Calculated properties

Crystal & Space group & Method & Position of the strongest Raman peak above 50 cm⁻¹ [cm⁻¹] & dS/dΩ of the strongest Raman line with ω > 50 cm⁻¹ [10⁻⁹ per cm and steradian] & Differential Raman cross-section per unit volume summed over all non-LO lines above 50 cm⁻¹ [10⁻⁹ per cm and steradian] & Integrated intensity of the strongest Raman mode normalized to the total spectral area [%] & Maximum phonon frequency ω_max at the Gamma point (no NAC) [cm⁻¹] \\
\hline
HgBe12S13 & R3 & r2SCAN meta-GGA & 345 & 99.2 & 522.7 & 19 & 621 \\